DFT results

1. tetragonal Fe1 Ni1 (I4₁/amd), (101) surface plane: r²SCAN surface energy 2.47 J/m^2